Task: estimate the r2SCAN+rVV10 result for the reaction Zr-O + NH3 → Zr-NH2 + H-O of one molecule with one Zr-O bond in a-Zr2Al2O7 (at a 2.17 Å Zr–O bond taken as representative, attacked Zr coordinated to 7 O, leaving O to 1 Al and 2 Zr at angles of 97° and 107° to the bond, FS) (remark: a learned potential made the glass; other bonds change too; the attacked bond doesn't fully break).
Answer: distance from the attacked Zr to the leaving O 2.38 Å, distance from the attacked Zr to the molecule's N 2.61 Å, distance from the molecule's N to the transferred H 3.66 Å and distance from the leaving O to the transferred H 0.98 Å